tetragonal Pb2SSe (P4/nmm), uniaxial [001] strain of -0.8% | r²SCAN | V/N 27.9 A^3/atom
Ni3Cu3Sn2 (Pmm2), +0.5% biaxial strain in the (001) plane | GGA-PBEsol | density of states within about 0.2 eV of the Fermi energy 0.546 states/eV per atom | E_strain 0.449 meV atom⁻¹ | average in-plane stress (tensile positive) 0.995 GPa
monoclinic SnCdSeTe (Cm) | GGA-PBEsol | average of the 6 shortest interatomic distances from the Cd site 2.941 angstrom
monoclinic Ge4WZrO8 (P2/m) | PET-MAD-S 1.6 (machine-learned potential) | lowest ω_opt(Γ) (< 0 if imaginary) 75.00 cm⁻¹